Computed values

Within r²SCAN+rVV10, hexagonal La2O3(0001), initially bare, with 0.8 O per nm² each replaced by 2 Br (surface unit cell of 1.20 nm²) (remark: from a provisional projection) is found to have a mean ICOHP per Br-La bond, added Br with 3 La neighbors of -1.94 eV and an average Br–La ICOBI of added Br atoms coordinated to 3 La of 0.34.